Simulation summary

According to ωB97M-V/SMD//B3LYP-D4, aqueous-phase Si–H scission by OH⁻ in the Si(SiH3)3-H cluster model of Si (3 additional explicit water molecules, 1 M etchant, associative mechanism) (remark: this method missed its lab check) has an electronic energy of the reactant complex relative to the separated reactants of -20.1 kJ/mol, an electronic energy of the first transition state relative to the separated reactants (Si-O forms) of -20.5 kJ/mol, an electronic energy of the intermediate relative to the separated reactants (adduct) of -32.9 kJ/mol, an electronic energy of the second transition state relative to the separated reactants (Si-H breaks and H transfer) of 25.6 kJ/mol and an electronic energy of the product complex relative to the separated reactants of -82.8 kJ/mol. According to ωB97M-V/SMD//B3LYP-D4, the aqueous cleavage of the In-O bond of In(OH)2(H2O)-OZn(OH)(H2O)2 (a cluster model of an oxide of In, Ga, Zn or Sn, such as IGZO or ITO) by water (3 further explicit waters, in pure water, hydrolysis) (remark: this method missed its lab check; includes the metal's uptake of water; the metal may hold too few waters; forms with a further bridge, which can be much lower, were left out) has an electronic energy of the reactant complex relative to the separated reactants of -73.5 kJ/mol, an electronic energy of the transition state relative to the separated reactants (In-O breaks) of -28.5 kJ/mol and an electronic energy of the product complex relative to the separated reactants of -48.9 kJ/mol. According to ωB97M-V/SMD//B3LYP-D4, the cleavage of the Si–Ge bond by aqueous OH⁻ in the Si(GeH3)2F-GeH3 cluster model of SiGe (3 additional explicit water molecules, 1 M etchant, associative mechanism) (remark: this method missed its lab check) has an electronic energy of the reactant complex relative to the separated reactants of -39.5 kJ/mol, an electronic energy of the first transition state relative to the separated reactants (Si-O forms and 2 H transfers) of -28.8 kJ/mol, an electronic energy of the first intermediate relative to the separated reactants (adduct) of -94.5 kJ/mol, an electronic energy of the second intermediate relative to the separated reactants (with the bond broken and a new group on the center) of -88.4 kJ/mol, an electronic energy of the third transition state relative to the separated reactants (H transfer) of -63.8 kJ/mol and an electronic energy of the product complex relative to the separated reactants of -157.2 kJ/mol. At the ωB97M-V/SMD//B3LYP-D4 level, the aqueous reaction between the F⁻ anion and Si(OH)3-CH2SiH3 (a cluster analogue of SiC or SiCO) that breaks the Si–C linkage (3 additional explicit water molecules, 1 M etchant, associative mechanism) (remark: this method missed its lab check) shows an electronic energy of the reactant complex relative to the separated reactants of -60.5 kJ/mol, an electronic energy of the first transition state relative to the separated reactants (Si-F forms) of -29.9 kJ/mol, an electronic energy of the intermediate relative to the separated reactants (adduct) of -39.1 kJ/mol, an electronic energy of the second transition state relative to the separated reactants (Si-C breaks and H transfer) of 69.0 kJ/mol and an electronic energy of the product complex relative to the separated reactants of -117.8 kJ/mol. At the ωB97M-V/SMD//B3LYP-D4 level, the aqueous cleavage of the Ti-O bond of Ti(OH)3-OSi(OH)3 (a cluster model of a silicate of Ti) by water (3 further explicit waters, in pure water, hydrolysis) (remark: this method missed its lab check; includes the metal's uptake of water; the metal may hold too few waters; forms with a further bridge, which can be much lower, were left out) shows an electronic energy of the reactant complex relative to the separated reactants of -69.5 kJ/mol, an electronic energy of the transition state relative to the separated reactants (Ti-O breaks) of -30.4 kJ/mol and an electronic energy of the product complex relative to the separated reactants of -39.1 kJ/mol. According to ωB97M-V/SMD//B3LYP-D4, the aqueous reaction of the OH⁻ ion with Hf(OH)3-NHHf(OH)3 (a model cluster for the oxidised surface of hafnium nitride) that breaks the Hf–N bond (3 more waters included explicitly, 1 mol dm⁻³ etchant, proceeds by hydrolysis) (remark: this method missed its lab check; includes the metal's uptake of water; the metal may hold too few waters; forms with a further bridge, which can be much lower, were left out) has an electronic energy of the reactant complex relative to the separated reactants of -281.6 kJ/mol, an electronic energy of the transition state relative to the separated reactants (Hf-N breaks) of -223.6 kJ/mol and an electronic energy of the product complex relative to the separated reactants of -300.6 kJ/mol. At the ωB97M-V/SMD//B3LYP-D4 level, the cleavage of the In–P bond by aqueous OH⁻ in the InCl2(H2O)-PH2 cluster model of InP (3 more waters included explicitly, 1 mol dm⁻³ etchant, proceeds by hydrolysis) (remark: this method missed its lab check; includes the metal's uptake of water; the metal may hold too few waters) shows an electronic energy of the reactant complex relative to the separated reactants of -115.5 kJ/mol, an electronic energy of the first transition state relative to the separated reactants (3 H transfers) of -6.1 kJ/mol, an electronic energy of the intermediate relative to the separated reactants (with the bond whole and no new group other than water on the metal) of -73.0 kJ/mol, an electronic energy of the second transition state relative to the separated reactants (In-P breaks) of -69.9 kJ/mol and an electronic energy of the product complex relative to the separated reactants of -72.9 kJ/mol. According to ωB97M-V/SMD//B3LYP-D4, the aqueous cleavage of the Si-N bond of Si(OH)2F-NHSiH3 (a cluster model of silicon nitride) by HF with H3O⁺ (3 further explicit waters, etchant at 1 mol/L, its parts already together, associative path) (remark: this method missed its lab check) has an electronic energy of the reactant complex relative to the separated reactants of -40.2 kJ/mol, an electronic energy of the first transition state relative to the separated reactants (Si-F forms and H transfer) of -31.0 kJ/mol, an electronic energy of the intermediate relative to the separated reactants (adduct) of -108.8 kJ/mol, an electronic energy of the second transition state relative to the separated reactants (Si-N breaks) of -79.9 kJ/mol and an electronic energy of the product complex relative to the separated reactants of -130.7 kJ/mol. According to ωB97M-V/SMD//B3LYP-D4, the aqueous cleavage of the Al-O bond of Al(OH)2(H2O)-OSi(OH)3 (a cluster model of a silicate of Al) by water (3 further explicit waters, in pure water, hydrolysis) (remark: this method missed its lab check; includes the metal's uptake of water; the metal may hold too few waters; forms with a further bridge, which can be much lower, were left out) has an electronic energy of the reactant complex relative to the separated reactants of -80.5 kJ/mol, an electronic energy of the transition state relative to the separated reactants (Al-O breaks) of -36.1 kJ/mol and an electronic energy of the product complex relative to the separated reactants of -51.7 kJ/mol. According to ωB97M-V/SMD//B3LYP-D4, Sc-N bond breaking by H2O in the water-solvated Sc(OH)2(H2O)-NHSc(OH)2(H2O) cluster model of ScN (hydrolytic cleavage in neat water with 3 additional explicit waters) (remark: this method missed its lab check; includes the metal's uptake of water; the metal may hold too few waters; forms with a further bridge, which can be much lower, were left out) has an electronic energy of the reactant complex relative to the separated reactants of -143.1 kJ/mol, an electronic energy of the transition state relative to the separated reactants (Sc-N breaks and H transfer) of -92.4 kJ/mol and an electronic energy of the product complex relative to the separated reactants of -181.8 kJ/mol. At the ωB97M-V/SMD//B3LYP-D4 level, the aqueous cleavage of the Si-C bond of Si(OH)3-CH2NH2 (a cluster model of a low-k film, as made or after a plasma) by HF (3 further explicit waters, etchant at 1 mol/L, associative path) (remark: this method missed its lab check) shows an electronic energy of the reactant complex relative to the separated reactants of -102.0 kJ/mol, an electronic energy of the first transition state relative to the separated reactants (Si-F forms) of -82.0 kJ/mol, an electronic energy of the intermediate relative to the separated reactants (adduct) of -103.0 kJ/mol, an electronic energy of the second transition state relative to the separated reactants (Si-C breaks and H transfer) of 10.4 kJ/mol and an electronic energy of the product complex relative to the separated reactants of -194.4 kJ/mol. According to ωB97M-V/SMD//B3LYP-D4, the aqueous oxidation of the Si-Si bond of Si(SiH3)2(OH)-SiH3 (a cluster model of silicon) by HO2⁻ (6 further explicit waters, etchant at 1 mol/L, multistep oxidation) (remark: this method missed its lab check) has an electronic energy of the reactant complex relative to the separated reactants of -71.8 kJ/mol, an electronic energy of the first transition state relative to the separated reactants (Si-O forms) of -46.3 kJ/mol, an electronic energy of the intermediate relative to the separated reactants (adduct) of -64.3 kJ/mol, an electronic energy of the second transition state relative to the separated reactants (Si-O forms, Si-Si breaks, O-O breaks and H transfer) of -42.6 kJ/mol and an electronic energy of the product complex relative to the separated reactants of -593.4 kJ/mol.